Computed values

In6NP2As3 [P3m1, #156], -1% biaxial strain in the (0001) plane
functional: PET-OMAD-S (machine-learned potential)
elastic strain energy: 1.921 meV atom⁻¹
direction-averaged in-plane stress σip (positive for tension): -1.256 GPa

MgCd4S4Se [R3m, #160], +1.6% biaxial strain in the (11-20) plane
functional: r²SCAN
elastic strain energy: 3.632 meV atom⁻¹
direction-averaged in-plane stress σip (positive for tension): 1.429 GPa

stannite copper cadmium germanium selenide [I-42m, #121], +1.6% uniaxial strain along [100]
functional: AM05
elastic strain energy: 0.693 meV atom⁻¹
σ_uniaxial (tensile > 0): 0.604 GPa

GaIn4P3Sb2 [R3m, #160], +1.6% biaxial strain in the (11-20) plane, other dimensions held
functional: BLYP+D3
elastic strain energy: 5.110 meV atom⁻¹
direction-averaged in-plane stress σip (positive for tension): 1.629 GPa

HgCs2ClBr3 [Immm, #71], +0.5% biaxial strain in the (100) plane
functional: PET-OMAD-S (machine-learned potential)
elastic strain energy: 0.197 meV atom⁻¹
direction-averaged in-plane stress σip (positive for tension): 0.168 GPa

InScN2 [R3m, #160], +1.5% uniaxial strain along [0001], other dimensions held
functional: GGA-PBEsol
elastic strain energy: 2.126 meV atom⁻¹
σ_uniaxial (tensile > 0): 3.393 GPa

SrAl2Te4 [I422], -0.75% biaxial strain in the (001) plane
functional: MACE-MPA-0 (machine-learned potential)
elastic strain energy: 0.522 meV atom⁻¹
direction-averaged in-plane stress σip (positive for tension): -0.330 GPa

Mg6TiO8 [Fm-3m], +1.5% uniaxial strain along [001], other dimensions held
functional: LDA
elastic strain energy: 1.762 meV atom⁻¹
σ_uniaxial (tensile > 0): 3.790 GPa

GeSi5 [P3m1], -2.25% biaxial strain in the (0001) plane
functional: PET-OMAD-S (machine-learned potential)
elastic strain energy: 12.45 meV atom⁻¹
direction-averaged in-plane stress σip (positive for tension): -4.461 GPa

Sn2SeS3 [R-3m, #166], +1.2% biaxial strain in the (0001) plane
functional: SCAN+rVV10
elastic strain energy: 2.154 meV atom⁻¹
direction-averaged in-plane stress σip (positive for tension): 1.162 GPa

Ca6ZrSe8 [Fm-3m], +2.4% biaxial strain in the (111) plane
functional: GGA-PBEsol
elastic strain energy: 7.593 meV atom⁻¹
direction-averaged in-plane stress σip (positive for tension): 1.868 GPa

InAuTe2 [P1, #1], +1.6% biaxial strain in the (001) plane, other dimensions held
functional: GGA-PBEsol
elastic strain energy: 3.417 meV atom⁻¹
direction-averaged in-plane stress σip (positive for tension): 1.095 GPa